Simulation summary

* CuSb2Y in #129: r2SCAN+rVV10 ρ_calc 7.30 g cm⁻³, decomposition energy ΔE_d (compound minus competing phases) -6 meV per atom, cohesive energy of the solid 4.23 eV atom⁻¹, electronic density of states at the Fermi level N(E_F) 0.30 per eV per atom
* defect chalcopyrite cadmium aluminum selenide in #82: r2SCAN+rVV10 ρ_calc 4.48 g cm⁻³, decomposition energy ΔE_d (compound minus competing phases) -21 meV per atom, cohesive energy of the solid 3.76 eV atom⁻¹; vs experiment: density 4.5 g/cm³ (defect chalcopyrite, 298 K)